* bare m-ZrO2(-111) surface, surface Zr atom (bonded to 6 O, and to Cl of the adsorbate; 1.1 Å below the adsorbate-free surface's top heavy atom; one of 2 alike) beside intact adsorbed SiHCl3, θ = 0.75 nm⁻²: r²SCAN ΔSCF on r²SCAN+rVV10 geometries (remark: its lab check passed, but had no case like this; its calibration, in a metal, may not carry over; at best metastable, as a reacted form is lower; less sure for a transition metal in a compound) Zr 3d5/2 core-level binding energy (CLBE, from the surface's pre-adsorption vacuum level, aligned to one measured peak) 186.84 eV